DFT results

Calculations on the (0 1 0) face of Co₃WN₄ in Pmn2₁, orthorhombic (slab: large) with r2SCAN meta-GGA yield an adsorption energy of Cl by r2SCAN of -0.74 eV.
Calculations on the (10-1) surface of Mg4MnNbN6 in C2 (slab: large) with r2SCAN meta-GGA yield an adsorption energy of Cl by r2SCAN of -0.68 eV.
Calculations on the (0 0 1) face of CuAl in Pmma, orthorhombic (slab: large) with r2SCAN meta-GGA yield an adsorption energy of Cl by r2SCAN of -0.95 eV.
With r2SCAN meta-GGA, we obtain for the (1 1 0) face of Cu₂Al in I4/mmm, tetragonal (slab: large) an adsorption energy of Cl by r2SCAN of -1.02 eV.